First-principles data

Pd₆PtMo₂ (C2/m) / r²SCAN / shortest interatomic distance d_min: 2.608 Å
W₂GeSi₃ (P2₁/m) / r²SCAN / shortest interatomic distance d_min: 2.565 Å
Sn₆Au₂Pd (C2/m) / r²SCAN / shortest interatomic distance d_min: 2.707 Å
potassium cyanide (KCN) (Cc) / GGA-PBEsol / shortest interatomic distance d_min: 1.175 Å
MoBa₃O₆ (C2/m) / HSE / shortest interatomic distance d_min: 1.915 Å
ScSeS (C2/m) / HSE / shortest interatomic distance d_min: 2.358 Å
CaZnP (C2/m) / HSE / shortest interatomic distance d_min: 2.491 Å
Ba3In2As4 (C2/m) / HSE / shortest interatomic distance d_min: 2.589 Å
GaSrSiH (P3m1), (112̄0) surface plane, slab thickness = 8.3 Å / r²SCAN (remark: doubtful) / shortest interatomic distance d_min: 1.624 Å
WLuO₄ (P2/c) / r²SCAN / shortest interatomic distance d_min: 1.852 Å
Sn₂Au₅Sb₂ (C2/m) / GGA-PBEsol / shortest interatomic distance d_min: 2.767 Å
MgHgS2 (Cm) / HSE / shortest interatomic distance d_min: 2.448 Å
Al₂V₅ (C2/m) / r²SCAN / shortest interatomic distance d_min: 2.496 Å
Al₂Ga₃InAs₆ (C2) / HSE / shortest interatomic distance d_min: 2.459 Å
Sc4ZrRh (C2/m) / r²SCAN / shortest interatomic distance d_min: 2.663 Å
AuLa₄Br₅ (C2/m) / r²SCAN / shortest interatomic distance d_min: 2.964 Å